Simulation summary

Formula & Symmetry & System & Functional & Remark & Result \\
\hline
Ni$_{5}$PdFe$_{6}$ & Cmmm & (010) surface plane, thickness t = 10.6 Å & MACE-MPA-0 (machine-learned potential) & - & surface energy 2.49 J/m² \\
kesterite ZnCu$_{2}$GeS$_{4}$ & I$\bar{4}$ & In atom occupying a Cu lattice site (site 1 of 2), substituted fraction x = 1/8 & r2SCAN & - & substitution energy 2.02 eV \\
AlBN$_{2}$ & P$\bar{4}$m2 & neutral N vacancy (next to 2 Al and 2 B), simulation box of 32 atoms & r2SCAN & - & mean outward shift of the defect site's first shell of neighbours -0.028 Å; largest shift of a host atom 0.159 Å \\
MoBaF$_{6}$ & R$\bar{3}$m & (11$\bar{2}$0) surface plane, thickness t = 3.7 Å & r2SCAN+D3(BJ)-ATM & - & magnetic moment 0.25 μB per atom \\
W$_{3}$Si$_{5}$C$_{8}$ & Pm & P atom occupying a C lattice site (site 7 of 8), substituted fraction x = 1/16 & PET-MAD-S 1.6 (machine-learned potential) & - & substitution energy 0.43 eV \\
AgCu3 & P4/mmm & (110) surface, 7.6 Å film & HSE12 & doubtful: it includes the strain energy of another functional's geometry & surface energy 1.12 J/m² \\
rocksalt HfC & Fm$\bar{3}$m & neutral Hf vacancy, in the carbon-rich limit, using a cell of 54 atoms & r2SCAN & doubtful: the cell's symmetry or starting geometry may have kept it from a lower structure & formation energy 7.58 eV \\
CuSrF$_{4}$ & I4/mcm & neutral F vacancy, 24-atom simulation cell, with respect to the elemental phases & r2SCAN+rVV10 & - & formation energy 4.47 eV \\